{"formula": "a-SiO2 (normal density, bond-switching model)", "case": "one He atom, at the bottleneck of one simulation cell, within a ring of 9 Si and 9 O, centered 2.1 Å from the nearest atom of the unperturbed glass, shortest contact He···O 2.32 Å", "xc": "r²SCAN+rVV10", "remark": "the glass is a bond-switching model", "length of the hop over the barrier [Å]": 5.8, "largest net move of an atom of the glass in the hop over the barrier [Å]": 0.0, "barrier of that single hop from its shallower side (at coarser settings) [eV]": 0.31, "barrier of that single hop from its deeper side (at coarser settings) [eV]": 0.31}
{"formula": "hydrogenated amorphous silicon nitride (SiN:H) with 20% H (modelled as Si44N62H26)", "case": "one triplet O2 molecule, at one cell's bottleneck, in a ring of 7 Si and 7 N atoms, centred 1.27 Å from the nearest atom of the undisturbed glass, closest contact O to H 1.76 Å", "xc": "r²SCAN+rVV10", "remark": "the glass is a bond-switching model; the search can miss sites where the gas takes an electron or reacts; for the intact gas, which may also react with the glass; the gas is partly an ion, which semilocal DFT favours; some of the gas's spin passes to the glass", "length of the hop over the barrier [Å]": 6.5, "largest net move of an atom of the glass in the hop over the barrier [Å]": 1.3, "barrier of that single hop from its shallower side (at coarser settings) [eV]": 2.85, "barrier of that single hop from its deeper side (at coarser settings) [eV]": 3.25}
{"formula": "Si32C16O48H32 supercell representing OSG (SiCOH) with one CH2 bridge per three oxygen bridges", "case": "one Kr atom, one cell's bottleneck, ring composition 10 Si, 3 C, 7 O, center 1.6 Å from the nearest unperturbed host atom, shortest guest–host distance 2.42 Å (Kr–H)", "xc": "r²SCAN+rVV10", "remark": "the glass is a bond-switching model", "length of the hop over the barrier [Å]": 6.7, "largest net move of an atom of the glass in the hop over the barrier [Å]": 0.4, "barrier of that single hop from its shallower side (at coarser settings) [eV]": 1.01, "barrier of that single hop from its deeper side (at coarser settings) [eV]": 1.81}
{"formula": "glassy MgSiO3", "case": "one H2 molecule, guest in the ring of 2 Mg, 2 Si and 4 O forming one cell's bottleneck, centered 1.8 Å from the nearest atom of the guest-free glass, with a closest H–Mg contact of 1.86 Å", "xc": "r²SCAN+rVV10", "remark": "a learned potential made the glass; a lower path may be missing", "length of the hop over the barrier [Å]": 3.4, "largest net move of an atom of the glass in the hop over the barrier [Å]": 0.2, "barrier of that single hop from its shallower side (at coarser settings) [eV]": 0.69, "barrier of that single hop from its deeper side (at coarser settings) [eV]": 1.18}
{"formula": "Si36N22C28H54 model of a-SiCN:H at 39 at% H", "case": "one CH4 molecule, diffusion bottleneck in a single cell, its center 1.97 Å from the closest atom of the guest-free glass, closest contact d(H···H) = 1.70 Å", "xc": "r²SCAN+rVV10", "remark": "the glass is a bond-switching model", "length of the hop over the barrier [Å]": 5.7, "largest net move of an atom of the glass in the hop over the barrier [Å]": 2.0, "barrier of that single hop from its shallower side (at coarser settings) [eV]": 0.81, "barrier of that single hop from its deeper side (at coarser settings) [eV]": 0.89}
{"formula": "silicon oxycarbide (amorphous, 9 at% C, 0 at% H, model formula Si42C10O64)", "case": "one H2 molecule, closest guest–host pair H···O at 2.20 Å, in one cell's bottleneck, bounded by a ring of 10 Si, 1 C and 9 O and centred 2.33 Å from the nearest atom of the glass without the guest", "xc": "r²SCAN+rVV10", "remark": "the glass is a bond-switching model", "length of the hop over the barrier [Å]": 4.6, "largest net move of an atom of the glass in the hop over the barrier [Å]": 0.1, "barrier of that single hop from its shallower side (at coarser settings) [eV]": 0.25, "barrier of that single hop from its deeper side (at coarser settings) [eV]": 0.25}
{"formula": "glassy TiO2", "case": "one He atom, at the bottleneck of one simulation cell, within a ring of 6 Ti and 6 O, centered 1.34 Å from the nearest atom of the unperturbed glass, shortest contact He···O 2.02 Å", "xc": "r²SCAN+rVV10", "remark": "a learned potential made the glass; bonds of the glass change", "length of the hop over the barrier [Å]": 2.1, "largest net move of an atom of the glass in the hop over the barrier [Å]": 0.3, "barrier of that single hop from its shallower side (at coarser settings) [eV]": 0.06, "barrier of that single hop from its deeper side (at coarser settings) [eV]": 0.20}
{"formula": "OSG (SiCOH) with one methyl group per Si atom (modeled as Si22C22O33H66)", "case": "one Ne atom, diffusion bottleneck in a single cell, its center 1.28 Å from the closest atom of the guest-free glass, closest contact d(Ne–H) = 2.22 Å", "xc": "r²SCAN+rVV10", "remark": "the glass is a bond-switching model", "length of the hop over the barrier [Å]": 5.4, "largest net move of an atom of the glass in the hop over the barrier [Å]": 0.5, "barrier of that single hop from its shallower side (at coarser settings) [eV]": 0.19, "barrier of that single hop from its deeper side (at coarser settings) [eV]": 0.33}
{"formula": "FSG dielectric (SiOF) with [F] = 7 at.% (Si36F8O68)", "case": "one He atom, at the bottleneck found in one amorphous cell, encircled by 9 Si and 9 O atoms, centered 1.73 Å from the closest unperturbed network atom, He and F making the closest contact at 2.23 Å", "xc": "r²SCAN+rVV10", "remark": "the glass is a bond-switching model", "length of the hop over the barrier [Å]": 4.4, "largest net move of an atom of the glass in the hop over the barrier [Å]": 0.3, "barrier of that single hop from its shallower side (at coarser settings) [eV]": 0.13, "barrier of that single hop from its deeper side (at coarser settings) [eV]": 0.28}
{"formula": "B/P co-doped amorphous silica (3 B and 2 P per 14 Si, Si28B6P4O75 supercell)", "case": "one H2O molecule, bottleneck in one cell, ring of 5 Si + 1 B + 1 P + 7 O, center 2.12 Å from the closest atom of the pristine glass, closest contact d(H–O) = 1.91 Å", "xc": "r²SCAN+rVV10", "remark": "the glass is a bond-switching model; a lower path may be missing", "length of the hop over the barrier [Å]": 4.3, "largest net move of an atom of the glass in the hop over the barrier [Å]": 0.3, "barrier of that single hop from its shallower side (at coarser settings) [eV]": 0.41, "barrier of that single hop from its deeper side (at coarser settings) [eV]": 0.43}
{"formula": "Si32P4O74 model of phosphosilicate glass with one phosphorus atom per eight silicon atoms", "case": "one NO molecule, closest guest–host pair N···O at 2.53 Å, in one cell's bottleneck, bounded by a ring of 9 Si, 1 P and 10 O and centred 1.48 Å from the nearest atom of the glass without the guest", "xc": "r²SCAN+rVV10", "remark": "the glass is a bond-switching model; the search can miss sites where the gas takes an electron or reacts", "length of the hop over the barrier [Å]": 2.4, "largest net move of an atom of the glass in the hop over the barrier [Å]": 0.5, "barrier of that single hop from its shallower side (at coarser settings) [eV]": 0.01, "barrier of that single hop from its deeper side (at coarser settings) [eV]": 0.22}
{"formula": "amorphous SiOCN with 11% H (modelled as Si40O40N18C10H14)", "case": "one CO2 molecule, at one cell's bottleneck, in a ring of 11 Si, 1 C, 3 N and 7 O atoms, centred 2.17 Å from the nearest atom of the undisturbed glass, closest contact C to H 2.32 Å", "xc": "r²SCAN+rVV10", "remark": "the glass is a bond-switching model; for the intact gas, which may also react with the glass", "length of the hop over the barrier [Å]": 4.6, "largest net move of an atom of the glass in the hop over the barrier [Å]": 0.4, "barrier of that single hop from its shallower side (at coarser settings) [eV]": 0.32, "barrier of that single hop from its deeper side (at coarser settings) [eV]": 0.40}
{"formula": "glassy Nb2O5", "case": "one He atom, at the bottleneck of one simulation cell, within a ring of 7 Nb and 7 O, centered 1.98 Å from the nearest atom of the unperturbed glass, shortest contact He···O 2.12 Å", "xc": "r²SCAN+rVV10", "remark": "a learned potential made the glass", "length of the hop over the barrier [Å]": 4.5, "largest net move of an atom of the glass in the hop over the barrier [Å]": 0.1, "barrier of that single hop from its shallower side (at coarser settings) [eV]": 0.64, "barrier of that single hop from its deeper side (at coarser settings) [eV]": 0.76}
{"formula": "glassy AlN", "case": "one Ne atom, bottleneck site of one supercell, within a ring formed by 4 Al and 4 N atoms, centred 1.24 Å from the closest atom of the undistorted network, shortest contact Ne···Al = 1.94 Å", "xc": "r²SCAN+rVV10", "remark": "a learned potential made the glass; bonds of the glass change", "length of the hop over the barrier [Å]": 3.4, "largest net move of an atom of the glass in the hop over the barrier [Å]": 0.9, "barrier of that single hop from its shallower side (at coarser settings) [eV]": 1.41, "barrier of that single hop from its deeper side (at coarser settings) [eV]": 1.96}
{"formula": "glassy HfSiO4", "case": "one Kr atom, closest guest–host pair Kr···O at 2.67 Å, in one cell's bottleneck, bounded by a ring of 4 Hf, 2 Si and 6 O and centred 2.04 Å from the nearest atom of the glass without the guest", "xc": "r²SCAN+rVV10", "remark": "a learned potential made the glass; the top is approximate, as no saddle converged", "length of the hop over the barrier [Å]": 5.3, "largest net move of an atom of the glass in the hop over the barrier [Å]": 0.8, "barrier of that single hop from its shallower side (at coarser settings) [eV]": 0.99, "barrier of that single hop from its deeper side (at coarser settings) [eV]": 1.63}
{"formula": "glassy Al2SiO5", "case": "one H2 molecule, closest guest–host pair H···O at 2.00 Å, in one cell's bottleneck, bounded by a ring of 2 Al, 3 Si and 5 O and centred 1.64 Å from the nearest atom of the glass without the guest", "xc": "r²SCAN+rVV10", "remark": "a learned potential made the glass", "length of the hop over the barrier [Å]": 4.0, "largest net move of an atom of the glass in the hop over the barrier [Å]": 0.4, "barrier of that single hop from its shallower side (at coarser settings) [eV]": 0.78, "barrier of that single hop from its deeper side (at coarser settings) [eV]": 1.26}